At the r²SCAN level, Sn on As's site in zinc-blende GaAs [F-43m] (charge -1, atom: As with 4 Ga at 2.43 to 2.46 Å, 4.1 Å from the defect) shows an As Bader charge q (ground state) of -0.67 e and a change in As Bader charge relative to the perfect crystal of 0.00 e.